Simulation summary

According to DFT (r2SCAN), cubic Ti2MoHg (Fm-3m, No. 225) has a magnetization M of 0.00 μB/atom. At the DFT (r2SCAN) level, pyrochlore neodymium iridate shows a D_calc of 9.30 g/cc, a decomposition energy (negative if stable) of -1 meV/atom and a density of states at the Fermi level of 0.28 per eV per atom. At the hybrid DFT (HSE06) level, SrGe(PO4)2 (C2/m) shows a calculated band gap of 6.46 eV. At the r²SCAN+D4 level, orthorhombic arsenic monosulfide(010) surface (Pbcn, No. 60) shows an ionization potential of 5.02 eV. At the an optimally tuned hybrid (PBE-based, with a spin-orbit correction) level, Bi2Mg4O9 (P-3c1) shows a calculated Eg^dir − Eg (optimally tuned hybrid) of 0.00 eV. At the DD-RSH-CAM with spin-orbit coupling level, orthorhombic AgMg2AlS4 (Pmn21, No. 31) shows a calculated Eg^dir − Eg (DD-RSH-CAM) of 0.05 eV. At the DFT (r2SCAN) level, FePt4 (I4/m) shows a magnetization M of 0.96 μB/atom. According to DFT (r2SCAN), orthorhombic ordered MgTe0.75Se0.25 (Pmn21, No. 31) has an ε∞ (r2SCAN) of 4.83. At the DFT (r2SCAN) level, tetragonal BaCu8Si4 (I4/mcm, No. 140) shows a mean E_vac for a set of vacancies of 1.46 eV. At the r²SCAN+rVV10 level, monoclinic K2Sn2S3(010) surface (P21/c, No. 14) shows an ionization potential of 2.93 eV. At the DFT (r2SCAN) level, trigonal Ta3C2(0001) surface (P-3m1, No. 164) (slab: large) shows a meta-GGA (r2SCAN) adsorption energy for *H of -1.40 eV. According to DFT (r2SCAN), SrMnGe2O6 (C2/c) has a spin-spiral energy gain over the lowest collinear state of 0.0 meV per magnetic atom, a twist rate of the spin spiral of 0 ° per nm, an angular deviation δθ from collinearity for the nearest twisted spin pair in the magnetic spiral of 0.00 ° and a fraction of the spin-twist energy cost canceled by competing exchange interactions of 10 %. At the DFT (r2SCAN) level, rhombohedral Sr3Nb2O8(01-15) surface (R-3m, No. 166) shows a surface formation energy of 0.72 J/m^2. At the HSEsol level, Zn16SnSi16Sb31 (C2) shows a magnetization M of 0.00 μB/atom. At the an optimally tuned hybrid (PBE-based) level, wolframite-type magnesium tungstate shows a tuned fraction of short-range exact exchange of 23.5 % and a Wannier function spread (tuning orbital) of 1.08 Å². At the the study of doping limits (r²SCAN+rVV10, against HSE06's band edges) level, ZnP2 (C2/c) shows an n-type doping limit below the CBM of -0.35 eV and a p-type pinning level E_pin − E_VBM of -1.10 eV.